Computed values

monoclinic potassium thallium bromide (KTl2Br4) (P2/m)
functional: r²SCAN+rVV10
mean net atomic charge of K from Bader analysis: 0.84 e
mean net atomic charge of Tl from Bader analysis: 0.79 e
mean net atomic charge of Br from Bader analysis: -0.60 e

orthorhombic Ca3Au2Bi2 intermetallic (Cmmm)
functional: r²SCAN+rVV10
Au 5d PDOS per atom integrated over occupied states: 9.8
Au 5d-band center vs. EF (occupied states): -4.73 eV
Bi 6s PDOS per atom integrated over occupied states: 1.9
Bi 6s-band center vs. EF (occupied states): -10.92 eV
Bi 6p PDOS per atom integrated over occupied states: 4.3
Bi 6p-band center vs. EF (occupied states): -2.36 eV

trigonal rubidium calcium cerium chloride (RbCaCeCl6) (P-31c)
functional: r²SCAN+U
splitting between the top valence band and the next same-spin band: 0.00 eV
E_VBM − E_VBM(opposite spin): 2.27 eV

monoclinic calcium cerium plutonium nitride (Ca3CePu2N6) (C2/m)
functional: DFT (r2SCAN)
Ce atomic magnetic moment μ(Ce): 0.13 μ_B
Pu atomic magnetic moment μ(Pu): 3.69 μ_B

tetragonal strontium calcium molybdenum oxide (SrCaMo2O8) (I-4m2)
functional: DFT (r2SCAN)
mean net atomic charge of Sr from Bader analysis: 1.68 e
mean net atomic charge of Ca from Bader analysis: 1.68 e
mean net atomic charge of Mo from Bader analysis: 2.70 e
mean net atomic charge of O from Bader analysis: -1.10 e

orthorhombic Ca6CuGa5 intermetallic (Cmmm)
functional: DFT (r2SCAN)
zz component of the Cu electric-field-gradient tensor in its principal axis system: -0.86 ×10²¹ V/m²
Cu quadrupolar asymmetry parameter ηQ: 0.05
magnitude of the Cu quadrupole coupling constant: 4.60 MHz
highest-frequency Cu NQR line: 2.30 MHz

monoclinic copper nickel selenide (CuNiSe3) (C2/m)
functional: DFT (r2SCAN)
real part ε1 of the complex permittivity for 633 nm light: -6.4
ε″(633 nm): 20

monoclinic FHfSe2Tl (P21/m)
functional: hybrid DFT (HSE06)
theoretical Eg (direct): 1.85 eV
theoretical energy gap including spin-orbit interaction: 1.75 eV
theoretical minimum vertical band gap in the presence of SOC: 1.77 eV